Simulation summary

At the DFT-HSE06 level, La substituting for Y in Y2PdGa in Fm-3m (1 in 16) shows a density of states within about 0.4 eV of the Fermi energy of 0.495 states/eV per atom.
At the DFT-HSE06 level, a neutral Pt vacancy defect (v<sub>Pt</sub>) (7-fold site) in Zn<sub>2</sub>Pt<sub>7</sub>Ca<sub>3</sub> in No. 12 (36-atom host supercell) shows a density of states within about 0.4 eV of the Fermi energy of 0.366 states/eV per atom.
At the DFT-r2SCAN level, the (010) surface of La3Rh2In3 in C2/m (7.2 Å film) shows a density of states within about 0.2 eV of the Fermi energy of 0.737 states/eV per atom.
According to SevenNet-0 (machine-learned potential), Co<sub>3</sub>Si<sub>2</sub>Ge<sub>2</sub> in No. 8 has a θ<sub>D</sub> from the mean sound velocity of 340.9 K.
At the DFT-r2SCAN level, the (11-20) surface of AgAuPdSn in P3m1 (7.7 Å film) shows an electron work function of 4.39 eV.
According to r2SCAN+D3(BJ)-ATM, the (001) surface of NbSn2 in I4/mmm (4.6 Å film) has an electron work function of 4.26 eV.
At the DFT-PBEsol level, NiPtW in No. 107 shows a density of states within about 0.2 eV of the Fermi energy of 0.860 states/eV per atom and a Fermi velocity averaged over the Fermi surface of 3.861 10⁵ m/s.
At the BEEF-vdW level, the (110) surface plane of Sc<sub>5</sub>As<sub>4</sub>Se in No. 87 (d<sub>slab</sub> = 12.1 Å) shows an electron work function of 4.03 eV.